Calculated properties

formula, system, functional, remark, ¹⁷O NMR quadrupolar coupling parameter C_Q [MHz], electric field gradient asymmetry parameter
InGaZnO4 in the amorphous phase, "O atom (bonded to 2 Ga and 1 Zn; 2.67 Å from the defect) at interstitial H (charge -1; as H on metal; nearest metals Ga at 1.8 Å, In at 2.0 Å, Ga at 2.9 Å, In at 2.9 Å and In at 3.0 Å)", DFT (r2SCAN), such values missed their lab check; a learned potential made the glass; usually not the lowest form at this charge, 3.89, 0.58